Q: What does transition-state theory on r2SCAN+rVV10 (no better than guessing on published processes) give for the initial uptake of dichlorobis(cyclopentadienyl)hafnium with no inhibitor on Cu(111) (bare) versus the hydroxylated monoclinic ZrO2(-111) surface (4.5 bridging OH groups per nm²) (10 Pa precursor partial pressure) (remark: this method missed its lab check on sticking probabilities; first steps on ideal surfaces, not a film's selectivity; the limits are for a further step that takes 1 s or no time; this approach missed its lab check on selectivity; uptake on Cu(111) may be too high)?
A: The lower limit of log10 of the uptake rate on Cu(111) over that on ZrO2 (150 °C) is -3.1, the lower limit of log10 of the uptake rate on Cu(111) over that on ZrO2 (250 °C) is -4.5, the lower limit of log10 of the uptake rate on Cu(111) over that on ZrO2 (350 °C) is -5.3, the upper limit of log10 of the uptake rate on Cu(111) over that on ZrO2 (150 °C) is 0.0, the upper limit of log10 of the uptake rate on Cu(111) over that on ZrO2 (250 °C) is 0.8 and the upper limit of log10 of the uptake rate on Cu(111) over that on ZrO2 (350 °C) is 2.3.